RPBE predicts that neutral antisite Sn on the Si sublattice in CGeSiSn (space group P3m1) (36-atom supercell) has a near-Fermi-level density of states (DOS, window half-width ≈ 0.4 eV) of 0.086 states/eV per atom. DFT-LDA predicts that CaH3Ni (space group R-3m) has a near-Fermi-level density of states (DOS, window half-width ≈ 0.4 eV) of 0.169 states/eV per atom.